HSE06 on r2SCAN geometries run on a-InGaZnO4 at a low density of 5.24 g/cm³, H atom (neighbours Ga at 1.60 Å (which has 3 O), Zn at 1.93 Å (3 O); nearest O at 2.69 and 2.72 Å) at an O vacancy holding two H (charge +1; as two H on metals; the missing O was bonded to 2 Ga and 2 Zn; nearest metals Ga at 1.8 Å, Zn at 2.1 Å, Ga at 2.7 Å, Zn at 3.0 Å and Zn at 3.6 Å) (remark: a learned potential made the glass; the structure isn't a minimum in HSE06; this form is never the stable one in HSE06) finished: one-third of the trace of the ¹H hyperfine tensor = 5.2 MHz, ¹H A-tensor principal value (smallest by absolute value) = 3.5 MHz, intermediate-magnitude principal value of the ¹H hyperfine tensor = 3.6 MHz, largest-magnitude eigenvalue of the ¹H hyperfine matrix = 8.6 MHz